DFT results

With M06-SX, we obtain for a neutral Ni_As center in gersdorffite (AsNiS) [P2_13, cubic] (24-atom cell) a net spin moment of the cell of 5.015 μB and a largest spin moment on one atom of 0.985 μB.

Calculations on Al4FeRuTi2 [P-4m2, tetragonal] with MACE-MPA-0+D3(BJ) (machine-learned potential) yield a volume of 13.8 Å³/atom.

Calculations on a Si_P center in As2In4NP [Pmm2, orthorhombic] (1 in 4) with r2SCAN yield a substitution energy of 1.82 eV.

With N12, we obtain for a 2D slab of In4SSe3 [Pm, monoclinic] (1 layer) (remark: doubtful: it includes the strain energy of another functional's geometry) a formation energy of -0.45 eV/atom.

With PET-MAD-S 1.6 (machine-learned potential), we obtain for a neutral Cu-on-Pd antisite in MgPd2Cu [P4/mmm] (32-atom cell, from the pure elements) (remark: doubtful: it relaxed to a cell whose proportions differ from the given one's by over 8%) a formation energy of 0.70 eV.

With r²SCAN+D3(BJ)+SOC, we obtain for C2Sc4SeSn (11-20) [P-6m2, hexagonal] (8.5 Å film) an electron affinity of 3.47 eV.

Calculations on a Cl_S center (site 3 of 4) in Pt4S4Se3Te [Pm, monoclinic] (1 in 8) with rVV10 yield a substitution energy of 0.22 eV.

Calculations on a neutral V_Li center in Cl6Fr2InLi [Fm-3m, cubic] (40-atom cell) with HLE17 (remark: doubtful) yield a net spin moment of the cell of 0.999 μB.

With vdW-DF2, we obtain for PdAg5 [Cmmm] (remark: doubtful: it includes the strain energy of another functional's geometry) a formation energy of 0.06 eV/atom.

Calculations on Br3CsMn (10-10) [P6_3/mmc, hexagonal] (6.5 Å film) with r²SCAN+rVV10 (remark: not the ground state) yield a calculated band gap of 2.52 eV.

Calculations on a neutral V_S center in Cu2HgS2Se2Si [C2, monoclinic] (32-atom cell) with HISS yield a calculated widest gap near the Fermi level of 1.416 eV and a calculated gap between filled and empty levels of 1.416 eV.

Calculations on a Cu_Au center in AuCNb2 [R-3m, rhombohedral] (1 in 7) with PBEsol yield a density of states within about 0.4 eV of the Fermi level of 0.509 states/eV per atom.